Relaxed structures from a DFT study of the reaction O-AlMeCl* + H2O → O-AlCl(OH)* + CH4 (co-reactant's ligand exchange; following O-H* + AlMe2Cl → O-AlMeCl* + CH4; the grafted Al is bonded to one O and one OH of the surface) on hydroxylated hexagonal La2O3(0001), with 10.0 OH per nm²

They can include metastable forms and reference structures, such as a clean host or a free molecule. Learned potentials proposed many of the starting structures, and made any amorphous part.

A slab (AlCClH16La36O61), relaxed in r2SCAN+rVV10 with the first 45 atoms held:
116
Lattice="11.7859 0 0 -5.893 10.2069 0 0 0 27.5" pbc="T T F"
O 1.963 1.134 6
O 5.891 1.134 6
O 9.82 1.134 6
O -0.001 4.536 6
O 3.927 4.536 6
O 7.856 4.536 6
O -1.966 7.938 6
O 1.963 7.938 6
O 5.891 7.938 6
La -0.001 2.267 6.603
La 3.928 2.267 6.603
La 7.856 2.267 6.603
La -1.965 5.67 6.603
La 1.963 5.67 6.603
La 5.892 5.67 6.603
La -3.93 9.072 6.603
La -0.001 9.072 6.603
La 3.928 9.072 6.603
O 3.926 0 8.106
O 7.855 0 8.106
O 11.784 0 8.106
O 1.962 3.402 8.106
O 5.891 3.402 8.106
O 9.82 3.402 8.106
O -0.002 6.805 8.106
O 3.926 6.805 8.106
O 7.855 6.805 8.106
La 1.96 1.131 9.585
La 5.888 1.131 9.585
La 9.817 1.131 9.585
La -0.005 4.533 9.585
La 3.924 4.533 9.585
La 7.853 4.533 9.585
La -1.969 7.936 9.585
La 1.96 7.936 9.585
La 5.888 7.936 9.585
O -0.004 2.265 10.241
O 3.924 2.265 10.241
O 7.853 2.265 10.241
O -1.968 5.668 10.241
O 1.96 5.668 10.241
O 5.889 5.668 10.241
O -3.933 9.07 10.241
O -0.004 9.07 10.241
O 3.924 9.07 10.241
O 5.901 1.045 12.025
O 1.889 1.178 12.048
O 9.883 1.16 12.037
O 5.894 7.93 11.962
O 4.002 4.578 12.07
O 7.814 4.575 12.101
O -1.955 7.911 12.121
O 1.9 7.879 12.127
O -0.02 4.557 12.27
La 3.918 2.23 12.688
La 7.879 2.224 12.672
La 2.05 5.618 12.739
La 5.898 5.774 12.728
La -0.015 9.065 12.656
La 3.957 9.079 12.738
La -0.006 2.237 12.813
La -2.055 5.658 12.773
La -4.001 9.114 12.755
O 5.934 2.82 14.167
O 5.734 9.862 14.205
O 9.29 3.178 14.341
O 2.585 3.297 14.326
O 4.013 7.153 14.318
O -4.054 7.303 14.316
O 8.126 0.137 14.433
O 3.691 0.315 14.441
H 5.903 3.678 14.665
O -0.05 8.663 15.009
O 1.635 5.876 15.091
O 5.941 5.21 15.235
O -1.771 5.819 15.167
O 0.092 2.342 15.347
La 5.876 0.805 15.664
La 9.847 1.296 15.732
La 5.897 7.823 15.717
La 3.716 4.754 15.804
La 2.161 1.482 15.926
La 8.092 4.564 15.899
La 2.012 7.997 15.853
La -2.092 8.008 15.996
La -0.014 4.625 16.139
O 7.618 2.214 16.722
O 4.406 2.526 16.663
O -4.233 9.388 16.674
O 4.08 9.421 16.931
O 1.938 3.763 17.346
O 7.888 6.583 17.266
O 3.856 6.722 17.305
O -0.021 6.903 17.277
O -1.817 3.539 17.376
O -1.358 9.844 17.501
H 4.485 2.392 17.617
H 4.079 8.763 17.638
H -4.184 9.45 17.636
H 7.435 2.187 17.672
O 1.318 9.637 17.717
H 2.16 10.007 17.999
H 3.418 0.377 18.202
H 2.143 3.459 18.233
H 3.763 6.512 18.239
H 7.844 6.675 18.222
H 0.023 6.959 18.237
H 9.723 3.358 18.286
O 2.61 0.917 18.561
Al -0.153 9.7 18.744
H 2.941 1.353 19.352
Cl 5.897 1.562 19.611
H -1.103 7.647 20.006
C -0.313 8.384 20.189
H 0.614 7.825 20.355
H -0.554 8.866 21.141

A slab (AlCClH16La36O61), relaxed in r2SCAN+rVV10 with the first 45 atoms held:
116
Lattice="11.7859 0 0 -5.893 10.2069 0 0 0 27.5" pbc="T T F"
O 1.963 1.134 6
O 5.891 1.134 6
O 9.82 1.134 6
O -0.001 4.536 6
O 3.927 4.536 6
O 7.856 4.536 6
O -1.966 7.938 6
O 1.963 7.938 6
O 5.891 7.938 6
La -0.001 2.267 6.603
La 3.928 2.267 6.603
La 7.856 2.267 6.603
La -1.965 5.67 6.603
La 1.963 5.67 6.603
La 5.892 5.67 6.603
La -3.93 9.072 6.603
La -0.001 9.072 6.603
La 3.928 9.072 6.603
O 3.926 0 8.106
O 7.855 0 8.106
O 11.784 0 8.106
O 1.962 3.402 8.106
O 5.891 3.402 8.106
O 9.82 3.402 8.106
O -0.002 6.805 8.106
O 3.926 6.805 8.106
O 7.855 6.805 8.106
La 1.96 1.131 9.585
La 5.888 1.131 9.585
La 9.817 1.131 9.585
La -0.005 4.533 9.585
La 3.924 4.533 9.585
La 7.853 4.533 9.585
La -1.969 7.936 9.585
La 1.96 7.936 9.585
La 5.888 7.936 9.585
O -0.004 2.265 10.241
O 3.924 2.265 10.241
O 7.853 2.265 10.241
O -1.968 5.668 10.241
O 1.96 5.668 10.241
O 5.889 5.668 10.241
O -3.933 9.07 10.241
O -0.004 9.07 10.241
O 3.924 9.07 10.241
O 5.908 1.034 12.03
O 1.884 1.18 12.033
O 9.885 1.169 12.045
O 5.884 7.935 11.953
O 4.007 4.568 12.073
O 7.82 4.581 12.099
O 1.897 7.88 12.115
O -1.958 7.902 12.15
O -0.013 4.559 12.286
La 3.92 2.22 12.675
La 7.88 2.233 12.678
La 2.067 5.63 12.743
La 5.895 5.781 12.735
La -4.018 9.122 12.722
La -0.011 9.056 12.667
La 3.943 9.079 12.74
La 0.001 2.243 12.815
La -2.046 5.638 12.788
O 5.917 2.806 14.155
O 5.679 9.852 14.24
O 2.601 3.249 14.33
O 4.039 7.119 14.271
O -4.071 7.355 14.323
O 3.65 0.217 14.386
O 8.118 0.158 14.425
O 9.301 3.222 14.35
H 5.943 3.662 14.656
O -0.038 8.611 15.047
O 1.673 5.853 15.086
O 5.997 5.198 15.225
O -1.746 5.865 15.219
O 0.121 2.321 15.34
La 5.899 0.783 15.652
La 9.864 1.29 15.719
La 5.844 7.833 15.743
La 3.763 4.719 15.789
La -2.22 8.114 15.805
La 2.215 1.465 15.941
La 2.023 7.959 15.929
La 8.13 4.588 15.951
La 0.028 4.588 16.121
O 7.633 2.196 16.721
O 4.45 2.518 16.652
O -4.417 9.5 16.786
O 3.961 9.431 16.953
O 3.964 6.687 17.223
O 7.904 6.69 17.235
O 1.951 3.6 17.309
O -1.559 9.892 17.311
O -1.798 3.551 17.387
H 4.506 2.387 17.61
O 0.576 6.61 17.563
H 7.439 2.19 17.668
H 4.079 8.896 17.744
H -4.039 9.342 17.659
O 1.081 9.639 17.73
H 3.718 6.462 18.134
H 1.884 10.025 18.093
H 2.151 3.895 18.209
H 7.84 6.771 18.19
H 0.081 7.089 18.236
H 9.831 3.347 18.312
H 1.66 6.003 18.699
Al -0.482 9.78 18.656
O 2.37 5.629 19.296
Cl 5.695 1.566 19.59
H -1.33 7.506 19.658
C -0.792 8.393 20.016
H 2.079 5.793 20.196
H 0.135 8.042 20.48
H -1.401 8.805 20.827

A slab (AlCClH16La36O61), relaxed in r2SCAN+rVV10 with the first 45 atoms held:
116
Lattice="11.7859 0 0 -5.893 10.2069 0 0 0 27.5" pbc="T T F"
O 1.963 1.134 6
O 5.891 1.134 6
O 9.82 1.134 6
O -0.001 4.536 6
O 3.927 4.536 6
O 7.856 4.536 6
O -1.966 7.938 6
O 1.963 7.938 6
O 5.891 7.938 6
La -0.001 2.267 6.603
La 3.928 2.267 6.603
La 7.856 2.267 6.603
La -1.965 5.67 6.603
La 1.963 5.67 6.603
La 5.892 5.67 6.603
La -3.93 9.072 6.603
La -0.001 9.072 6.603
La 3.928 9.072 6.603
O 3.926 0 8.106
O 7.855 0 8.106
O 11.784 0 8.106
O 1.962 3.402 8.106
O 5.891 3.402 8.106
O 9.82 3.402 8.106
O -0.002 6.805 8.106
O 3.926 6.805 8.106
O 7.855 6.805 8.106
La 1.96 1.131 9.585
La 5.888 1.131 9.585
La 9.817 1.131 9.585
La -0.005 4.533 9.585
La 3.924 4.533 9.585
La 7.853 4.533 9.585
La -1.969 7.936 9.585
La 1.96 7.936 9.585
La 5.888 7.936 9.585
O -0.004 2.265 10.241
O 3.924 2.265 10.241
O 7.853 2.265 10.241
O -1.968 5.668 10.241
O 1.96 5.668 10.241
O 5.889 5.668 10.241
O -3.933 9.07 10.241
O -0.004 9.07 10.241
O 3.924 9.07 10.241
O 5.908 1.035 12.03
O 1.885 1.18 12.031
O 9.885 1.17 12.044
O 5.883 7.934 11.951
O 4.006 4.569 12.074
O 7.82 4.58 12.098
O -1.957 7.901 12.149
O 1.897 7.881 12.114
O -0.013 4.559 12.287
La 3.92 2.22 12.675
La 7.88 2.233 12.679
La 2.066 5.631 12.742
La 5.895 5.781 12.734
La -4.02 9.123 12.722
La -0.011 9.056 12.667
La 3.945 9.08 12.74
La 0.002 2.24 12.816
La -2.047 5.638 12.787
O 5.914 2.808 14.155
O 5.69 9.852 14.23
O 2.596 3.248 14.329
O 4.041 7.123 14.271
O -4.07 7.349 14.32
O 3.649 0.215 14.383
O 8.119 0.162 14.428
O 9.3 3.225 14.351
H 5.943 3.663 14.657
O -0.035 8.612 15.044
O 1.677 5.855 15.086
O 5.997 5.197 15.224
O -1.743 5.866 15.217
O 0.119 2.318 15.343
La 5.899 0.785 15.653
La 9.859 1.297 15.727
La 5.846 7.832 15.742
La 3.763 4.719 15.788
La -2.217 8.114 15.8
La 2.214 1.464 15.94
La 2.025 7.961 15.929
La 8.131 4.593 15.95
La 0.029 4.589 16.117
O 7.629 2.2 16.725
O 4.447 2.517 16.651
O -4.417 9.5 16.784
O 3.966 9.432 16.95
O 3.966 6.687 17.221
O 7.907 6.694 17.233
O 1.951 3.604 17.312
O -1.557 9.895 17.305
O -1.797 3.549 17.384
H 4.503 2.384 17.608
O 0.565 6.613 17.555
H 7.431 2.195 17.671
H 4.085 8.9 17.744
H -4.037 9.341 17.656
O 1.079 9.636 17.735
H 3.719 6.467 18.133
H 1.88 10.022 18.102
H 2.152 3.893 18.213
H 7.844 6.779 18.188
H 0.074 7.092 18.231
H 9.833 3.352 18.311
H 1.656 6.016 18.692
Al -0.487 9.782 18.654
O 2.365 5.655 19.299
Cl 5.693 1.568 19.588
H -1.327 7.502 19.651
C -0.809 8.399 20.014
H 2.065 5.834 20.193
H 0.111 8.063 20.503
H -1.443 8.809 20.807

A slab (AlCClH16La36O61), relaxed in r2SCAN+rVV10 with the first 45 atoms held:
116
Lattice="11.7859 0 0 -5.893 10.2069 0 0 0 27.5" pbc="T T F"
O 1.963 1.134 6
O 5.892 1.134 6
O 9.82 1.134 6
O -0.001 4.536 6
O 3.927 4.536 6
O 7.856 4.536 6
O -1.966 7.938 6
O 1.963 7.938 6
O 5.892 7.938 6
La -0.001 2.267 6.603
La 3.928 2.267 6.603
La 7.856 2.267 6.603
La -1.965 5.67 6.603
La 1.963 5.67 6.603
La 5.892 5.67 6.603
La -3.93 9.072 6.603
La -0.001 9.072 6.603
La 3.928 9.072 6.603
O 3.926 0 8.106
O 7.855 0 8.106
O 11.784 0 8.106
O 1.962 3.402 8.106
O 5.891 3.402 8.106
O 9.82 3.402 8.106
O -0.002 6.805 8.106
O 3.926 6.805 8.106
O 7.855 6.805 8.106
La 1.96 1.131 9.585
La 5.888 1.131 9.585
La 9.817 1.131 9.585
La -0.005 4.533 9.585
La 3.924 4.533 9.585
La 7.853 4.533 9.585
La -1.969 7.936 9.585
La 1.96 7.936 9.585
La 5.888 7.936 9.585
O -0.004 2.265 10.241
O 3.924 2.265 10.241
O 7.853 2.265 10.241
O -1.968 5.668 10.241
O 1.96 5.668 10.241
O 5.889 5.668 10.241
O -3.933 9.07 10.241
O -0.004 9.07 10.241
O 3.924 9.07 10.241
O 5.901 1.045 12.024
O 1.89 1.177 12.048
O 9.883 1.16 12.037
O 5.893 7.929 11.962
O 4.002 4.578 12.07
O 7.814 4.575 12.1
O -1.954 7.911 12.123
O 1.9 7.88 12.127
O -0.019 4.557 12.271
La 3.917 2.23 12.687
La 7.879 2.224 12.671
La 2.05 5.619 12.738
La 5.897 5.773 12.728
La -0.015 9.065 12.656
La 3.958 9.08 12.738
La -0.005 2.236 12.813
La -2.055 5.659 12.772
La -4.001 9.113 12.754
O 5.933 2.819 14.167
O 5.738 9.864 14.201
O 9.288 3.179 14.343
O 2.584 3.296 14.326
O 4.013 7.154 14.317
O -4.056 7.299 14.315
O 8.125 0.142 14.433
O 3.692 0.313 14.44
H 5.901 3.675 14.666
O -0.049 8.664 15.011
O 1.635 5.875 15.092
O 5.938 5.21 15.236
O -1.77 5.82 15.168
O 0.091 2.343 15.35
La 5.876 0.804 15.664
La 9.845 1.3 15.732
La 5.896 7.821 15.717
La 3.715 4.753 15.805
La 2.161 1.48 15.925
La 8.089 4.567 15.897
La 2.012 7.996 15.855
La -2.091 8.008 15.996
La -0.015 4.624 16.14
O 7.618 2.212 16.723
O 4.405 2.525 16.663
O -4.233 9.387 16.671
O 4.082 9.42 16.926
O 1.936 3.76 17.347
O 7.885 6.585 17.265
O 3.853 6.719 17.306
O -0.016 6.903 17.278
O -1.826 3.554 17.379
O -1.36 9.843 17.503
H 4.483 2.391 17.617
H 4.081 8.771 17.641
H -4.183 9.448 17.634
H 7.432 2.191 17.673
O 1.317 9.631 17.723
H 2.156 10.008 18.006
H 3.416 0.376 18.203
H 2.14 3.456 18.234
H 3.752 6.514 18.24
H 7.847 6.675 18.221
H 0.033 6.963 18.237
H 9.718 3.368 18.29
O 2.607 0.915 18.561
Al -0.156 9.7 18.747
H 2.936 1.35 19.353
Cl 5.9 1.562 19.609
H -1.039 7.593 19.981
C -0.326 8.395 20.2
H 0.627 7.916 20.452
H -0.677 8.875 21.118

A slab (AlClH12La36O61), relaxed in r2SCAN+rVV10 with the first 45 atoms held:
111
Lattice="11.7859 0 0 -5.893 10.2069 0 0 0 27.5" pbc="T T F"
O 1.963 1.134 6
O 5.891 1.134 6
O 9.82 1.134 6
O -0.001 4.536 6
O 3.927 4.536 6
O 7.856 4.536 6
O -1.966 7.938 6
O 1.963 7.938 6
O 5.891 7.938 6
La -0.001 2.267 6.603
La 3.928 2.267 6.603
La 7.856 2.267 6.603
La -1.965 5.67 6.603
La 1.963 5.67 6.603
La 5.892 5.67 6.603
La -3.93 9.072 6.603
La -0.001 9.072 6.603
La 3.928 9.072 6.603
O 3.926 0 8.106
O 7.855 0 8.106
O 11.784 0 8.106
O 1.962 3.402 8.106
O 5.891 3.402 8.106
O 9.82 3.402 8.106
O -0.002 6.805 8.106
O 3.926 6.805 8.106
O 7.855 6.805 8.106
La 1.96 1.131 9.585
La 5.888 1.131 9.585
La 9.817 1.131 9.585
La -0.005 4.533 9.585
La 3.924 4.533 9.585
La 7.853 4.533 9.585
La -1.969 7.936 9.585
La 1.96 7.936 9.585
La 5.888 7.936 9.585
O -0.004 2.265 10.241
O 3.924 2.265 10.241
O 7.853 2.265 10.241
O -1.968 5.668 10.241
O 1.96 5.668 10.241
O 5.889 5.668 10.241
O -3.933 9.07 10.241
O -0.004 9.07 10.241
O 3.924 9.07 10.241
O 5.903 1.046 12.028
O 1.879 1.18 12.044
O 9.89 1.156 12.044
O 5.891 7.929 11.97
O 3.995 4.585 12.073
O 7.815 4.578 12.107
O -1.958 7.904 12.121
O 1.905 7.878 12.119
O -0.01 4.558 12.267
La -0.015 9.061 12.647
La 3.916 2.231 12.675
La 7.883 2.222 12.672
La 5.894 5.774 12.735
La -0.005 2.245 12.817
La 2.053 5.63 12.751
La -2.046 5.651 12.77
La -3.996 9.114 12.751
La 3.951 9.073 12.752
O 5.928 2.839 14.152
O 9.287 3.161 14.348
O 2.61 3.272 14.347
O 4.011 7.143 14.326
O -4.043 7.331 14.346
O 5.725 9.844 14.254
O 8.128 0.141 14.431
O 3.666 0.29 14.371
H 5.907 3.692 14.657
O -0.046 8.644 14.983
O 1.645 5.854 15.122
O 5.951 5.217 15.241
O -1.756 5.785 15.161
O 0.118 2.334 15.352
La 5.876 0.802 15.621
La 9.862 1.286 15.73
La 5.885 7.835 15.742
La 3.728 4.74 15.814
La 2.206 1.437 15.903
La 8.098 4.559 15.899
La 1.978 7.981 15.913
La -2.099 7.998 15.953
La -0.003 4.611 16.182
O 7.604 2.2 16.726
O 4.418 2.529 16.676
O -4.35 9.462 16.809
O 3.987 9.407 16.939
O 7.897 6.609 17.253
O 3.85 6.682 17.324
O -0.033 6.897 17.277
O -1.495 9.926 17.304
O -1.831 3.524 17.384
O 1.932 3.639 17.381
H 4.496 2.336 17.621
H 7.424 2.196 17.675
H 4.051 8.825 17.703
H -3.998 9.331 17.696
O 1.146 9.672 17.72
H 1.949 10.075 18.062
H -3.853 6.672 18.212
H -0.106 7.088 18.224
H 9.725 3.346 18.299
H 2.2 3.583 18.302
H 3.778 6.524 18.27
Al -0.411 9.762 18.625
Cl 5.686 1.46 19.715
O -0.674 8.413 19.671
H -0.562 8.476 20.617

A slab (AlClH12La36O61), relaxed in r2SCAN+rVV10 with the first 45 atoms held:
111
Lattice="11.7859 0 0 -5.893 10.2069 0 0 0 27.5" pbc="T T F"
O 1.963 1.134 6
O 5.892 1.134 6
O 9.82 1.134 6
O -0.001 4.536 6
O 3.927 4.536 6
O 7.856 4.536 6
O -1.966 7.938 6
O 1.963 7.938 6
O 5.892 7.938 6
La -0.001 2.267 6.603
La 3.928 2.267 6.603
La 7.856 2.267 6.603
La -1.965 5.67 6.603
La 1.963 5.67 6.603
La 5.892 5.67 6.603
La -3.93 9.072 6.603
La -0.001 9.072 6.603
La 3.928 9.072 6.603
O 3.926 0 8.106
O 7.855 0 8.106
O 11.784 0 8.106
O 1.962 3.402 8.106
O 5.891 3.402 8.106
O 9.82 3.402 8.106
O -0.002 6.805 8.106
O 3.926 6.805 8.106
O 7.855 6.805 8.106
La 1.96 1.131 9.585
La 5.888 1.131 9.585
La 9.817 1.131 9.585
La -0.005 4.533 9.585
La 3.924 4.533 9.585
La 7.853 4.533 9.585
La -1.969 7.936 9.585
La 1.96 7.936 9.585
La 5.888 7.936 9.585
O -0.004 2.265 10.241
O 3.924 2.265 10.241
O 7.853 2.265 10.241
O -1.968 5.668 10.241
O 1.96 5.668 10.241
O 5.889 5.668 10.241
O -3.933 9.07 10.241
O -0.004 9.07 10.241
O 3.924 9.07 10.241
O 5.902 1.046 12.027
O 1.88 1.179 12.043
O 9.89 1.156 12.045
O 5.89 7.93 11.968
O 3.995 4.585 12.074
O 7.815 4.577 12.105
O -1.957 7.904 12.122
O 1.905 7.879 12.117
O -0.01 4.558 12.267
La -0.015 9.061 12.647
La 3.915 2.23 12.674
La 7.883 2.221 12.672
La 5.894 5.775 12.734
La -0.004 2.245 12.817
La 2.053 5.632 12.751
La -2.047 5.65 12.769
La -3.997 9.113 12.751
La 3.952 9.073 12.752
O 5.924 2.837 14.151
O 9.287 3.164 14.348
O 2.605 3.268 14.344
O 4.013 7.144 14.322
O -4.045 7.322 14.341
O 5.733 9.843 14.251
O 8.127 0.147 14.431
O 3.666 0.284 14.369
H 5.907 3.691 14.656
O -0.041 8.643 14.984
O 1.648 5.854 15.125
O 5.95 5.213 15.239
O -1.752 5.788 15.158
O 0.114 2.333 15.353
La 5.876 0.8 15.62
La 9.857 1.29 15.732
La 5.883 7.833 15.741
La 3.729 4.735 15.812
La 2.203 1.433 15.901
La 8.098 4.563 15.897
La -2.097 7.999 15.946
La 1.978 7.979 15.922
La -0.003 4.611 16.181
O 7.602 2.201 16.727
O 4.415 2.525 16.674
O -4.354 9.461 16.809
O 3.981 9.408 16.94
O 7.897 6.611 17.25
O 3.867 6.675 17.318
O -0.033 6.897 17.277
O -1.5 9.925 17.301
O -1.835 3.533 17.385
O 1.931 3.636 17.379
H 4.491 2.332 17.619
H 7.42 2.202 17.676
H 4.053 8.845 17.718
H -3.991 9.328 17.691
O 1.141 9.668 17.727
H 1.939 10.083 18.067
H -3.848 6.676 18.209
H -0.11 7.085 18.224
H 9.725 3.357 18.301
H 2.199 3.581 18.3
H 3.835 6.518 18.266
Al -0.42 9.763 18.625
Cl 5.676 1.464 19.711
O -0.702 8.419 19.674
H -0.578 8.482 20.619

A slab (AlClH12La36O61), relaxed in r2SCAN+rVV10 with the first 45 atoms held:
111
Lattice="11.7859 0 0 -5.893 10.2069 0 0 0 27.5" pbc="T T F"
O 1.963 1.134 6
O 5.891 1.134 6
O 9.82 1.134 6
O -0.001 4.536 6
O 3.927 4.536 6
O 7.856 4.536 6
O -1.966 7.938 6
O 1.963 7.938 6
O 5.891 7.938 6
La -0.001 2.267 6.603
La 3.928 2.267 6.603
La 7.856 2.267 6.603
La -1.965 5.67 6.603
La 1.963 5.67 6.603
La 5.892 5.67 6.603
La -3.93 9.072 6.603
La -0.001 9.072 6.603
La 3.928 9.072 6.603
O 3.926 0 8.106
O 7.855 0 8.106
O 11.784 0 8.106
O 1.962 3.402 8.106
O 5.891 3.402 8.106
O 9.82 3.402 8.106
O -0.002 6.805 8.106
O 3.926 6.805 8.106
O 7.855 6.805 8.106
La 1.96 1.131 9.585
La 5.888 1.131 9.585
La 9.817 1.131 9.585
La -0.005 4.533 9.585
La 3.924 4.533 9.585
La 7.853 4.533 9.585
La -1.969 7.936 9.585
La 1.96 7.936 9.585
La 5.888 7.936 9.585
O -0.004 2.265 10.241
O 3.924 2.265 10.241
O 7.853 2.265 10.241
O -1.968 5.668 10.241
O 1.96 5.668 10.241
O 5.889 5.668 10.241
O -3.933 9.07 10.241
O -0.004 9.07 10.241
O 3.924 9.07 10.241
O 5.904 1.046 12.034
O 1.878 1.179 12.041
O 9.891 1.156 12.045
O 5.892 7.928 11.969
O 3.994 4.588 12.071
O 7.819 4.58 12.106
O -1.96 7.904 12.118
O 1.902 7.878 12.114
O -0.01 4.556 12.281
La -0.017 9.058 12.645
La 3.912 2.234 12.672
La 7.887 2.226 12.67
La 5.893 5.772 12.734
La -0.003 2.24 12.823
La 2.055 5.634 12.755
La -2.046 5.653 12.774
La -3.997 9.115 12.752
La 3.949 9.07 12.752
O 5.928 2.858 14.135
O 4.013 7.134 14.317
O 5.712 9.835 14.251
O 8.118 0.149 14.432
O 3.671 0.299 14.359
O 9.291 3.162 14.355
O 2.61 3.271 14.352
O -4.036 7.345 14.354
H 5.913 3.704 14.653
O -0.05 8.639 14.984
O 1.646 5.859 15.124
O 5.964 5.224 15.243
O -1.758 5.784 15.166
O 0.128 2.313 15.356
La 5.88 0.81 15.58
La 9.862 1.285 15.737
La 5.879 7.835 15.74
La 3.736 4.741 15.811
La 2.236 1.437 15.926
La 8.102 4.556 15.913
La 1.964 7.979 15.935
La -2.101 7.999 15.958
La 0.003 4.592 16.158
O 7.592 2.193 16.743
O 4.447 2.549 16.68
O -4.375 9.47 16.815
O 3.961 9.407 16.943
O 7.903 6.611 17.263
O 3.856 6.676 17.322
O -0.028 6.879 17.276
O -1.536 9.961 17.269
O -1.817 3.508 17.376
O 1.935 3.643 17.376
H 4.601 2.351 17.618
H 7.306 2.185 17.667
H 4.046 8.857 17.728
H -4.018 9.33 17.699
O 1.095 9.671 17.74
H 1.894 10.109 18.05
H -3.853 6.683 18.222
H -0.065 7.061 18.223
H 9.716 3.31 18.28
H 2.215 3.593 18.294
H 3.804 6.535 18.271
Al -0.457 9.993 18.603
O 5.636 1.426 19.194
H 5.576 1.626 20.127
Cl -0.837 8.552 20.165
